Simulation summary

compound	space group	system	functional	remark	electron affinity (EA) [eV]
RbSbF3Br	P-1	(010) surface, 13.6 Å film	SOGGA	-	2.1
aluminum vanadium oxide AlVO₄	#63	(110) surface plane, 9.1 Å film	LAK	-	6.4
InAl2As3	Cmc21	(100) surface, 12.3 Å film	r2SCAN	-	3.8
CaMg5P4	P-3m1	(11-20) surface, 6.3 Å film	BEEF-vdW	-	3.9
CrAsTe	#198	(001) surface plane, 6.3 Å film	HSE06	doubtful: the k-points may have missed a band edge, or a crossing of bands	4.4
Ga₂BN₂P	#44	(100) surface plane, 8.0 Å film	HISS	-	3.4
SrRhO6I	P312	(11-20) surface, 5.2 Å film	PBEsol	-	4.8
intermetallic BaCaSn	#62	(001) surface plane, 19.1 Å film	optPBE-vdW	-	2.4
GeSi₅	#11	(001) surface plane, 9.5 Å film, hydrogen-capped	BEEF-vdW	-	3.9
Y₄N₂Te₃	#12	(010) surface plane, 6.1 Å film	HSE06	-	3.0
CuGeAsSe	#160	(112̄0) surface plane, 3.9 Å film	PBEsol	-	4.3
silver palladium cobalt fluoride Ag₂PdCoF₆	#2	(110) surface plane, 6.4 Å film	PBEsol	-	6.7
Ga₃AlP₂Sb₂	#156	(112̄0) surface plane, 6.1 Å film	r2SCAN	-	4.6
CdZn₃Se₂Te₂	#160	(112̄0) surface plane, 8.4 Å film	r2SCAN+D4	-	3.6
rhombohedral CrI₃	-	2D form, 2 layers	HISS	-	4.6
NaHgPS₄	#82	(100) surface plane, 6.3 Å film	HSE06	-	3.1